* Pca2_1 ZrO₂ (001) slab in vacuum (6 cation layers), polar axis c, with 1 HCl taken up on each face per 27 Å² cell, faces named by its polarization as cut: LDA on r²SCAN+rVV10 geometries (remark: not checked against measurements; the film left that phase as it relaxed, and what it became depends on the search; rough, as the bare film leaves this phase) energy change from the bare film (per HCl taken up, negative if favorable) -2.384 eV
* a free-standing (011) film of 5 cation layers cut from polar orthorhombic (Pmn21) HfO2, indexed on a 3.4 × 5.1 × 3.8 Å cell, with 1 HF taken up on each face per 43 Å² cell, faces named by its polarization as cut: r²SCAN+rVV10 (remark: not checked against measurements; the film left that phase as it relaxed, and what it became depends on the search; rough, as the bare film leaves this phase) energy change from the bare film (per HF taken up, negative if favorable) -2.304 eV
* a free-standing (010) film of 6 cation layers cut from polar orthorhombic (Pca21) Hf0.5Zr0.5O2, polar axis c, Hf and Zr in alternate planes, with 1 × (3 O replaced by 2 N) on each face per 27 Å² cell: HSE06 on r²SCAN+rVV10 geometries (remark: not checked against measurements; the bare film is only metastable) energy change from the bare film (per 3 O replaced by 2 N, taking up NH3 and giving off H2O, negative if favorable) 4.537 eV, change in ionisation energy from the bare film (from the bulk band edge, mean of both faces) -1.08 eV